Calculated properties

- gas-phase dissociative electron attachment e⁻ + AlMe2(GeH3) → AlMe2 + GeH3⁻: B2GP-PLYP-D3(BJ)//ωB97X-D3(BJ) (remark: not checked against measurements) 0 K thermochemical threshold energy 1.47 eV
- (101) surface of α-cristobalite SiO2 with a single-silanol density of 4.9 nm⁻², etch step (*O)3Si(NH2) + H2O(g) → (*O)3Si(OH) + NH3(g) (H2O replacing NH2), 1.63 nm² cell: r²SCAN+rVV10 zero-point energy correction to the barrier relative to the adsorbed reactant -0.11 eV, transition-state ZPVE relative to that of the separated reactants 0.00 eV, ZPE correction to the reactant adsorption energy 0.11 eV, zero-point correction ΔE_ZPE to the energy of reaction from isolated reactants to isolated products 0.01 eV
- In2O3 in the Ia-3 structure with 3.12% substitution of In by W (9.5×10²⁰ cm⁻³), periodic array of neutral dopants, site beside 6 O, at the undoped r2SCAN lattice, site symmetry 2, no spin-orbit coupling: TASK on r²SCAN geometries (remark: not checked against measurements; another form is close in energy, and other methods may prefer it) mean energy of the lowest majority-spin W d level in the conduction band (above the valence band edge) 2.95 eV, bottom of the lowest majority-spin W d level in the conduction band (above the valence band edge) 2.88 eV, top of the lowest majority-spin W d level in the conduction band (above the valence band edge) 3.01 eV, occupation of the lowest majority-spin W d state in the CB 100 %, share on W of the lowest majority-spin W d level in the conduction band 72 %
- monoclinic P21/c HfO2 co-doped with Al (12.5%) and Nb (12.5%) on the cation sublattice, stress-free, one quasi-random Hf24Al4Nb4O64 cell: r²SCAN+rVV10 effective coordination number of aluminum 5.2, mean bond distance of Al to its bonded neighbours 1.926 Å, effective coordination number of hafnium 6.5, mean bond distance of Hf to its bonded neighbours 2.113 Å, effective coordination number of niobium 6.3, mean bond distance of Nb to its bonded neighbours 2.025 Å
- rutile SnO2, substitutional Cu impurity at the Sn site: DD-RSH-CAM (remark: this method missed its lab check on levels) full width at half maximum of the emission band at 300 K for electron capture at charge 0 0.67 eV
- reaction Ta(CH3)* → Ta* + CH3* on Al-terminated Al3Ta(110): rev-vdW-DF2 length of the breaking Ta-C bond in the transition state 3.64 Å, TS imaginary mode frequency with a frozen slab (absolute value) 95 1/cm, net charge on the adsorbate at the saddle point (Bader partitioning) -1.32 e, ZPE correction to the forward barrier 0.00 eV
- P substituting for Al at the Σ3 (112)[1-10] symmetric tilt grain boundary in CsCl-type RuAl, 2.29 solute atoms per nm²: PBEsol + Landauer transport (remark: the same calculation in r2SCAN missed its lab check on pure metals' clean boundaries; the solute hardly binds there; the solute's site lies off the boundary plane; may not be converged) impurity-induced excess boundary resistance (resistance × area) 0.063 fΩ m², specific resistance (resistance × area) 0.685 fΩ m², R̄ 48.4 %, G/A (Landauer) 0.7061 ×10¹⁵ S/m²
- isolated neutral Ge–Re atom pair, lowest electronic state found, the interaction energy over the bare nuclei's repulsion: scalar-relativistic r²SCAN (remark: not checked against measurements) screening function φ(0.35 Å) 0.0839, screening function φ(0.4 Å) 0.0651, screening function φ(0.45 Å) 0.0515, screening function φ(0.5 Å) 0.0411, screening function φ(0.6 Å) 0.0259, screening function φ(0.7 Å) 0.0166
- tungsten atom replacing zirconium in a free-standing 1T-ZrSe2 monolayer: dielectric-dependent range-separated hybrid r²SCAN (remark: such values missed their lab check) charge-state transition level (+/2+) referenced to the VBM 0.25 eV, charge-state transition level (+/2+) under the CBM 1.57 eV, ε(+2/+1) vs. vacuum -6.25 eV, charge-state transition level (0/+) referenced to the VBM 0.59 eV, charge-state transition level (0/+) under the CBM 1.23 eV, ε(+1/0) vs. vacuum -5.91 eV
- InGaZnO4 (amorphous, low density, 4.75 g/cm³), Zn atom (bonded to 4 O; 3.95 Å from the defect) at an O vacancy (charge 0; the missing O was bonded to 2 In and 1 Ga; nearest metals Ga at 1.6 Å, In at 1.8 Å, In at 2.4 Å, Ga at 3.4 Å and In at 3.6 Å): HSE06 on r²SCAN geometries (remark: such values missed their lab check; a learned potential made the glass) ⁶⁷Zn NMR quadrupolar coupling parameter C_Q -20.1 MHz
- a-Si3N4 slab terminated by NH2 (4.3 nm⁻²) and NH (4.3 nm⁻²), reaction Ru(tmm)(CO)3 → Ru(tmm)(CO)2* + CO (Ru(tmm)(CO)3 = tricarbonyl(trimethylenemethane)ruthenium) at a full inhibitor layer of acetic acid (bound by AcOH + NH2* → C2H3O2* + NH3; 4.3 per nm²), less one molecule per cell,, 1.16 nm² cell: r²SCAN+rVV10 (remark: one patch of a glass that a learned potential made; the slab has a lower form) atoms-in-molecules (AIM) charge of the reacting N atom at the transition state -1.93 e, atoms-in-molecules (AIM) charge of the reacting Ru atom at the transition state 0.86 e, atoms-in-molecules (AIM) charge of the reacting C atom at the transition state 1.11 e
- OSG network (SiCOH) of composition Si30C10O55H30 with a third as many CH3 groups as silicon atoms, one Xe atom, at one cell's lowest site, centred 2.61 Å from the nearest atom of the undisturbed glass, closest contact Xe to H 2.98 Å: PBE0-D3(BJ) on r²SCAN+rVV10 geometries (remark: not checked against measurements; the glass is a bond-switching model) incorporation energy relative to the isolated gas species (negative if bound) -0.29 eV
- amorphous indium zinc oxide with an atomic In:Zn ratio of 1:2, Zn atom (bonded to 4 O at 1.97 to 2.04 Å) (the higher in coupling of 2 such), defect-free, quenched sample 2: r²SCAN with semicore states (remark: such values missed their lab check; a learned potential made the glass) ⁶⁷Zn NMR quadrupolar coupling parameter C_Q 9.7 MHz
- intermediate in the aqueous cleavage of the Si-C bond of SiF3-CH3 (a cluster model of a low-k organosilicate) by F⁻, 2 further explicit waters, etchant at 1 mol/L, associative path; at this point: adduct: B3LYP-D4/C-PCM distance between the central Si and the leaving C 1.861 Å
- a Si dangling bond (backed by three C) near the interface of Al2O3 on 4H-SiC(0001), 0.9 Å into the 4H-SiC from interface 1, the Si face, (0001), of 4H-SiC against Al2O3: HSE06 (remark: one site in one model) total spin magnetisation in charge state 0 1 Bohr magnetons, Si–C bond length, the shortest bond of the Si atom, in charge state 0 1.882 Å, IAO partial charge on Si (charge state 0) 0.79 e, largest local magnetic moment by Hirshfeld analysis, on Si, charge state 0 0.54 Bohr magnetons
- amorphous SiO2 layer between (001)-oriented TaN electrodes with an additional 4.0 oxygen atoms per square nanometre, Ta atom (bonded to 5 N at 2.08 to 2.24 Å; in the electrode's outer plane) in a stack: LAK ΔSCF on r²SCAN geometries (remark: atoms' shifts narrowly missed their lab check; one small model of the interface) ΔBE (Ta 4f, Fermi-referenced solid minus vacuum-referenced TaF5 gas) -11.62 eV, ΔEB(Ta 4f) relative to the mean line inside the electrode 0.11 eV
- gas-phase reaction SiMe3(hfac) → SiMe3 + hfac, hfac: hexafluoroacetylacetonato: ωB97M(2)//PBE0-D3(BJ) (remark: not checked against measurements) bond dissociation enthalpy (BDE) at 298 K 452.2 kJ mol⁻¹
- oxygen interstitial close to the amorphous Al2O3/amorphous InGaZn4O7 interface, 0.6 Å into the amorphous InGaZn4O7 from interface 2, bonded to 1 In + 1 O + 1 Zn at charge 0, bonded to 1 Al + 2 In + 1 Zn at charge -2: HSE06 (remark: one site in one model; the glass itself may hold the carrier; not converged with the cell's size; this method missed its lab check) 0/-2 trap level above the valence band edge of amorphous InGaZn4O7 1.62 eV, depth of the (0/-2) defect level below the conduction band edge of amorphous InGaZn4O7 0.86 eV, 0/-2 trap level above the valence band edge of amorphous Al2O3 1.74 eV, depth of the (0/-2) defect level below the conduction band edge of amorphous Al2O3 3.70 eV
- a single Ir adatom at an A step (with a square microfacet), with Zn in every second site of its edge, of Ir(111): r²SCAN+rVV10 (remark: the adatom is metastable, as it's lower once it enters or rearranges the surface; the added element's arrangement is assumed) nearest-neighbour distance to Ir at the foot of the step 2.51 Å, Bader charge at the step's foot -0.17 e, absolute Hirshfeld spin magnetic moment at the base of the step 0.09 Bohr magnetons
- R3m InGaZnO4 with 11.1% of the Ga atoms replaced by Ce (1.4×10²¹ cm⁻³), crystal with Ga and Zn in separate layers, periodic array of neutral dopants, at the undoped r2SCAN lattice, no spin-orbit coupling: TASK on r²SCAN geometries (remark: the same calculation in HSE06 missed its lab check; dopant states pin the Fermi level, so the carrier count is an estimate) theoretical bandgap shift upon doping, measured between the host-like band edges 0.072 eV
- substitutional As atom in the top layer of Mo(110): rev-vdW-DF2 height h of As above the top atoms of the bare surface 0.21 Å, shift of As from its lattice site 0.21 Å, minimum As–Mo interatomic distance 2.76 Å, As Bader charge -0.70 e, maximum relaxation distance of any host atom 0.05 Å
- WSe2 with 4 layers stacked AbA, CaC, AbA, BaB from the bottom up, sites lettered from the bottom, anions in capitals: optB86b-vdW (remark: not checked against measurements) site-averaged electrostatic potential difference φ_2 − φ_1 (layers indexed bottom to top) 57.1 mV, site-averaged electrostatic potential difference φ_3 − φ_2 (layers indexed bottom to top) -48.6 mV, site-averaged electrostatic potential difference φ_4 − φ_3 (layers indexed bottom to top) -9.7 mV
- TiSi2 [Cmcm], 0.2 at.% excess Si: PBEsol + transition-state theory with r²SCAN vibrations (remark: the same calculation in r2SCAN missed its lab check on diffusion in compounds; leaves out a mechanism that could be faster; a lower path may exist) diffusion activation energy Q in the b direction at 300 °C for net transport of entire formula units (not tracer diffusion) 4.75 eV, common logarithm of the b-axis net-transport diffusivity (not the tracer value) of whole formula units in cm²/s at 100 °C -62.8, common logarithm of the b-axis net-transport diffusivity (not the tracer value) of whole formula units in cm²/s at 300 °C -40.4, common logarithm of the b-axis net-transport diffusivity (not the tracer value) of whole formula units in cm²/s at 400 °C -34.2
- reaction Co(CH3C(O)CHC(CH2)O)(acac)2* → Co(acac)2* + CH3C(O)CHC(CH2)O* on Al/Co-terminated CoAl(110), acac: acetylacetonate: rev-vdW-DF2 (remark: this method puts whole depositions too far uphill; close to its periodic image, so may depend on the cell's size) reaction energy with each species adsorbed separately -0.67 eV